Calculated properties

SrCrF4 [I4/mcm] by r2SCAN+U -> maximum phonon frequency 565 cm^-1, highest Γ-point LO phonon wavenumber 562 cm^-1, mean phonon frequency 244 cm^-1, Debye temperature θD from the average phonon frequency 468 K, widest phononic band gap 45 cm^-1, phonon zero-point energy EZP 45.4 meV per atom
Ni₂PtSi₄ [R3̄m] by r2SCAN -> maximum phonon frequency 423 cm^-1, mean phonon frequency 249 cm^-1, Debye temperature θD from the average phonon frequency 478 K, widest phononic band gap 0 cm^-1, phonon zero-point energy EZP 46.3 meV per atom, cv at 298 K 0.359 J g⁻¹ K⁻¹
LaNi₂Si [R3̄m] by r2SCAN -> maximum phonon frequency 382 cm^-1, mean phonon frequency 182 cm^-1, Debye temperature θD from the average phonon frequency 350 K, widest phononic band gap 105 cm^-1, phonon zero-point energy EZP 33.9 meV per atom, cv at 298 K 0.324 J g⁻¹ K⁻¹
SrIrTeO6 [P312] by r2SCAN -> maximum phonon frequency 693 cm^-1, highest Γ-point LO phonon wavenumber 685 cm^-1, mean phonon frequency 366 cm^-1, Debye temperature θD from the average phonon frequency 702 K, widest phononic band gap 101 cm^-1, phonon zero-point energy EZP 68.0 meV per atom
Cs2KVF6 [R-3m] by r2SCAN+U -> maximum phonon frequency 549 cm^-1, highest Γ-point LO phonon wavenumber 549 cm^-1, mean phonon frequency 204 cm^-1, Debye temperature θD from the average phonon frequency 391 K, widest phononic band gap 90 cm^-1, phonon zero-point energy EZP 37.9 meV per atom
Sr₄PtO₆ [R3̄c] by r2SCAN -> maximum phonon frequency 579 cm^-1, highest Γ-point LO phonon wavenumber 579 cm^-1, mean phonon frequency 279 cm^-1, Debye temperature θD from the average phonon frequency 536 K, widest phononic band gap 21 cm^-1, phonon zero-point energy EZP 51.9 meV per atom
C8H8K2O8Zn [C2/c] by r2SCAN+rVV10 -> maximum phonon frequency 3089 cm^-1, mean phonon frequency 919 cm^-1, Debye temperature θD from the average phonon frequency 1763 K, widest phononic band gap 1345 cm^-1, phonon zero-point energy EZP 170.9 meV per atom, cv at 298 K 0.853 J g⁻¹ K⁻¹
BaMnP2S8 [P-3] by r2SCAN (remark: may be too low, without LO-TO splitting) -> maximum phonon frequency 593 cm^-1
La₆UO₁₂ [R3̄] by r2SCAN -> maximum phonon frequency 693 cm^-1, mean phonon frequency 274 cm^-1, Debye temperature θD from the average phonon frequency 525 K, widest phononic band gap 77 cm^-1, phonon zero-point energy EZP 50.9 meV per atom, cv at 298 K 0.317 J g⁻¹ K⁻¹
K₂Co(CO₃)₂·4H₂O [P2₁/c] by r2SCAN+U+rVV10 -> maximum phonon frequency 3422 cm^-1, highest Γ-point LO phonon wavenumber 3422 cm^-1, mean phonon frequency 893 cm^-1, Debye temperature θD from the average phonon frequency 1714 K, widest phononic band gap 1156 cm^-1, phonon zero-point energy EZP 166.1 meV per atom
SbBO₃ [P2₁/c] by r2SCAN+rVV10 -> maximum phonon frequency 1391 cm^-1, highest Γ-point LO phonon wavenumber 1391 cm^-1, mean phonon frequency 496 cm^-1, Debye temperature θD from the average phonon frequency 951 K, widest phononic band gap 245 cm^-1, phonon zero-point energy EZP 92.2 meV per atom
Mn₂VSe₄ [C2/m] by r2SCAN -> maximum phonon frequency 243 cm^-1, mean phonon frequency 148 cm^-1, Debye temperature θD from the average phonon frequency 283 K, widest phononic band gap 0 cm^-1, phonon zero-point energy EZP 27.4 meV per atom, cv at 298 K 0.349 J g⁻¹ K⁻¹